We ran DFT-r2SCAN on Zn₆AuAg₅ in Immm and found that its modulus of elasticity in shear is 23.2 GPa, its Young's modulus is 65.0 GPa, its Poisson ratio (ν) is 0.40, its ρ_calc is 10.1 g/cc, its bulk modulus under hydrostatic loading is 110 GPa and its universal anisotropy is 23.